monoclinic Pb3S2Te (space group C2/c, no. 15) by optPBE-vdW => formation enthalpy -0.6 eV/atom